formula	case	theory	remark	quadrupole coupling C_Q of ¹⁷O [MHz]	field-gradient asymmetry η
amorphous oxide with a metal composition of In:Ga:Zn = 5:1:3	O atom (bonded to 4 In; 3.72 Å from the defect) at an O vacancy (charge +2; the missing O was bonded to 1 Ga and 2 Zn; nearest metals Zn at 2.4 Å, Zn at 2.5 Å, Ga at 2.7 Å, In at 2.9 Å and Ga at 3.4 Å)	r2SCAN	such values missed their lab check; a learned potential made the glass	-1.68	0.86